Calculated properties

binary-encounter-Bethe (BEB) theory on Hartree-Fock orbitals with an ωB97M-V threshold gives gaseous SO2Cl (name: chlorodioxosulfur) (remark: not checked against measurements) an electron-impact total ionization cross section (TICS) at 100 eV of 7.53 Å², an electron-impact total ionization cross section (TICS) at 200 eV of 6.34 Å², an electron-impact total ionization cross section (TICS) at 500 eV of 3.89 Å² and an electron-impact total ionization cross section (TICS) at 1000 eV of 2.39 Å². DFT-HSE06 predicts that nitrogen substituting for oxygen in amorphous indium gallium oxide with In:Ga = 2:1 (on a fourfold-coordinated O site with Ga (1.92, 1.93 Å) and In (2.12, 2.17 Å) neighbors in the defect-free host) (remark: a learned potential made the glass; not checked against measurements, and a related check on crystals missed; one site in one model) has a ΔE_rxn of O vacancy filling (½N2 reference, charge 0 → -1, EF = EC, negative when favored) of -0.14 eV and a ΔE_rxn of O vacancy filling (½N2 reference, charge +2 → -1, EF = EC, negative when favored) of 0.37 eV. rev-vdW-DF2 gives the reaction Ni(dmap)2* → Ni(dmap)* + dmap* on Ni(111) (dmap: 1-dimethylamino-2-propoxide) (remark: this method puts whole depositions too far uphill) a reaction energy with each species adsorbed separately of -0.45 eV. r2SCAN on r2SCAN+rVV10 geometries gives a C atom (in C4H9S; bonded to 2 H, C and S) of reacted BuSH (split into C4H9S (on Ru) and H (on Ru)) on adsorbate-free Ru(0001) (at a coverage of 0.99/nm²) (remark: other products may be lower) a Bader charge on C in the ground state of -0.12 e, a QTAIM charge of C in the presence of the core hole, including the hole's charge of -1.05 e and an adsorbate Bader electron gain in the core-hole state (overstates charge transfer) of 0.71. HSE06-D3(BJ)//r2SCAN+rVV10 predicts that the reaction Ru(PhEt)(Et-chd) → Ru(PhEt)* + Et-chd (Ru(PhEt)(Et-chd) = (1-ethyl-1,4-cyclohexadiene)(ethylbenzene)ruthenium) at a full inhibitor layer of bis(dimethylamino)dimethylsilane (bound by SiMe2(NMe2)2 + H* → SiC4H12N* + C2H7N; 2.1 per nm²), less one molecule per cell, on amorphous SiO2 with 4.1 OH per nm² (1.45 nm² cell) (remark: not checked against measurements; one patch of a glass that a learned potential made; other bonds change too; the reference layer relaxed to a lower form; the slab has a lower form) has an energy of the adsorbed products relative to the separated reactants of 0.88 eV and an energy of the separated products relative to the separated reactants of 2.28 eV. scalar-relativistic PBE0 gives an isolated pair of neutral C and Ne atoms (lowest electronic state found, relative to the separate atoms) (remark: not checked against measurements) an interaction energy at a separation of 0.7 Å of 53.46 eV, an interaction energy at a separation of 0.8 Å of 30.61 eV, an interaction energy at a separation of 0.9 Å of 18.13 eV, an interaction energy at a separation of 1 Å of 11.18 eV, an interaction energy at a separation of 1.1 Å of 7.197 eV and an interaction energy at a separation of 1.2 Å of 4.807 eV. a collision-limit estimate on CCSD(T)//PBE0-D3(BJ) predicts that the gas-phase reaction SbCl2(OEt) → SbCl2 + OEt (remark: not checked against measurements) has a maximum possible log10 k∞ at 200 °C, k∞ in s⁻¹ of -14.8, a maximum possible log10 k∞ at 300 °C, k∞ in s⁻¹ of -8.7 and a maximum possible log10 k∞ at 400 °C, k∞ in s⁻¹ of -4.5. LC-ωPBE-D3(BJ)/SMD//B3LYP-D4 gives aqueous-phase Si–H bond breaking induced by OH⁻ in the Si(SiH3)(SnH3)(OH)–H cluster representing SiGeSn (microsolvated by 3 extra waters, 1 mol/L etchant, associative route) (remark: this method missed its lab check) a Gibbs free energy of the reactant complex relative to the separated reactants at 25 °C of -13.0 kJ mol⁻¹, a Gibbs free energy of the first transition state (Si-O bond formation) relative to the separated reactants at 25 °C of 40.8 kJ mol⁻¹, a G(first intermediate, adduct) − G(separated reactants) at 25 °C of 22.3 kJ mol⁻¹, a ΔG_TS2 relative to the free reactants (Si-H breaking, T = 25 °C) of 46.8 kJ mol⁻¹, a Gibbs free energy of the second intermediate (bond cleaved, new group on the central atom) relative to the separated reactants at 25 °C of 28.2 kJ mol⁻¹ and a relative free energy of the product complex (PC) at 25 °C, with the sum of the isolated reactants set to zero of -74.4 kJ mol⁻¹. DFT-r2SCAN gives an In atom (bonded to 5 O and 1 H; to 6 O without the defect; 1.84 Å from the defect) at an O vacancy holding two H (charge 0; as two H on metals; the missing O was bonded to 2 In and 2 Zn; nearest metals Zn at 1.9 Å, Zn at 2.3 Å, In at 2.4 Å, In at 2.6 Å and Zn at 2.7 Å) in amorphous indium-zinc oxide (1:3 In:Zn) (remark: such values missed their lab check, which had only other elements; a learned potential made the glass; includes a lasting rearrangement of the glass) a ¹¹⁵In quadrupolar coupling constant C_Q of 126 MHz and an asymmetry parameter η of the electric field gradient tensor of 0.37. RPBE//rev-vdW-DF2 predicts that SiH3_ad on the mixed Co–Si termination of CoSi(100) already covered by Si adatoms at an areal density of 12.8 nm⁻² (A = 1.17 nm²) (remark: the same calculation in rev-vdW-DF2 missed its lab check on clean surfaces) has an energy of formation from SiH4(g) and H2(g) of -0.24 eV and a coverage-induced change in adsorption energy from the clean surface (positive if weaker) of 0.41 eV. RPBE predicts that Os2Al3 in #139 (remark: not checked against measurements) has a Sharvin conductance per unit area through the (001) plane of 0.226 ×10¹⁵ S/m², a Sharvin conductance per unit area through the (100) plane of 0.537 ×10¹⁵ S/m², a Sharvin conductance per unit area through the (110) plane of 0.565 ×10¹⁵ S/m², a Sharvin conductance per unit area through the (101) plane of 0.528 ×10¹⁵ S/m², a Sharvin conductance per unit area through the (111) plane of 0.561 ×10¹⁵ S/m² and an average Sharvin conductance per unit area over all plane orientations of 0.472 ×10¹⁵ S/m². ωB97M-V//ωB97X-D3(BJ) predicts that gaseous GaMe2(OH2) (name: aquadimethylgallium) has an excess-electron orbital RMS radius, dissociated anion of 2.2 angstrom.